Simulation summary

Calculations on an O atom (bonded to 2 In, 1 Ga and 1 Zn; 3.75 Å from the defect) at an O vacancy (charge +2; the missing O was bonded to 2 Ga and 2 Zn; nearest metals Zn at 1.8 Å, Zn at 2.5 Å, Ga at 2.5 Å, Ga at 2.6 Å and Zn at 3.5 Å) in low-density a-InGaZnO4 model with ρ = 5.24 g·cm⁻³ with LAK on r2SCAN geometries (remark: such values missed their lab check; a learned potential made the glass; includes a lasting rearrangement of the glass) yield a quadrupole coupling C_Q of ¹⁷O of -0.72 MHz.